Negative charge carriers (e⁻) in TlScMo2O8 (P-3m1, #164) was studied in HSE06+SOC, where its S (600 K, doping 1e+18 cm⁻³) equals -718 μV K⁻¹, its S (600 K, doping 1e+19 cm⁻³) equals -519 μV K⁻¹, its S (600 K, doping 1e+20 cm⁻³) equals -322 μV K⁻¹ and its S (600 K, doping 1e+21 cm⁻³) equals -131 μV K⁻¹.
P-type conduction in Ca3Ga2As4 (Pnnm, #58) was studied in HSE06+SOC, where its S (600 K, doping 1e+18 cm⁻³) equals 452 μV K⁻¹, its S (600 K, doping 1e+19 cm⁻³) equals 264 μV K⁻¹, its S (600 K, doping 1e+20 cm⁻³) equals 124 μV K⁻¹ and its S (600 K, doping 1e+21 cm⁻³) equals 58 μV K⁻¹.
Within r2SCAN+SOC, holes in SrCaMg2Sn2 (P3m1) (remark: The undoped crystal's own electrons and holes change the coefficient by 10 μV/K or more up to 10²⁰ per cm³ at 300 K, up to 10²⁰ at 600 K and up to 10²⁰ at 900 K, and the second set's often at heavier doping and lower temperature too. Those values, of which some even have their sign reversed, hang on the overlap, and on giving electrons and holes the same relaxation time. r2SCAN can close a real gap. HSE06 gives these bands no gap) is found to have a S (600 K, doping 1e+18 cm⁻³) of -42 μV K⁻¹, a S (600 K, doping 1e+19 cm⁻³) of -41 μV K⁻¹, a S (600 K, doping 1e+20 cm⁻³) of -31 μV K⁻¹ and a S (600 K, doping 1e+21 cm⁻³) of 41 μV K⁻¹.
Within r2SCAN+SOC, negative charge carriers (e⁻) in GeSb2Se4 (R3m, #160) (remark: The undoped crystal's own electrons and holes change the coefficient by 10 μV/K or more up to 10¹⁹ per cm³ at 300 K, up to 10²⁰ at 600 K and up to 10²⁰ at 900 K, and the second set's often at heavier doping and lower temperature too. Those values, of which some even have their sign reversed, hang on the gap, and on giving electrons and holes the same relaxation time. r2SCAN usually makes a gap too narrow. HSE06 gives these bands a gap of 0.08 eV) is found to have a S (600 K, doping 1e+18 cm⁻³) of 25 μV K⁻¹, a S (600 K, doping 1e+19 cm⁻³) of -22 μV K⁻¹, a S (600 K, doping 1e+20 cm⁻³) of -146 μV K⁻¹ and a S (600 K, doping 1e+21 cm⁻³) of -70 μV K⁻¹.
Within r2SCAN+SOC, p-type conduction in antiperovskite Sc3PbB (remark: The undoped crystal's own electrons and holes change the coefficient by 10 μV/K or more up to 10²¹ per cm³ at 300 K, up to 10²¹ at 600 K and up to 10²¹ at 900 K, and the second set's often at heavier doping and lower temperature too. Those values hang on the overlap, and on giving electrons and holes the same relaxation time. r2SCAN can close a real gap. HSE06 gives these bands no gap) is found to have a S (600 K, doping 1e+18 cm⁻³) of 39 μV K⁻¹, a S (600 K, doping 1e+19 cm⁻³) of 40 μV K⁻¹, a S (600 K, doping 1e+20 cm⁻³) of 44 μV K⁻¹ and a S (600 K, doping 1e+21 cm⁻³) of 57 μV K⁻¹.
Within HSE06+SOC, negative charge carriers (e⁻) in zinc-blende GeSi is found to have a S (600 K, doping 1e+18 cm⁻³) of -598 μV K⁻¹, a S (600 K, doping 1e+19 cm⁻³) of -400 μV K⁻¹, a S (600 K, doping 1e+20 cm⁻³) of -210 μV K⁻¹ and a S (600 K, doping 1e+21 cm⁻³) of -76 μV K⁻¹.
Within r2SCAN+SOC, holes in Ba3MgSb2O9 (P63/mmc) is found to have a S (600 K, doping 1e+18 cm⁻³) of 759 μV K⁻¹, a S (600 K, doping 1e+19 cm⁻³) of 561 μV K⁻¹, a S (600 K, doping 1e+20 cm⁻³) of 366 μV K⁻¹ and a S (600 K, doping 1e+21 cm⁻³) of 191 μV K⁻¹.
Within r2SCAN+SOC, holes in BeCdSi2P4 (I-4) is found to have a S (600 K, doping 1e+18 cm⁻³) of 648 μV K⁻¹, a S (600 K, doping 1e+19 cm⁻³) of 452 μV K⁻¹, a S (600 K, doping 1e+20 cm⁻³) of 266 μV K⁻¹ and a S (600 K, doping 1e+21 cm⁻³) of 131 μV K⁻¹.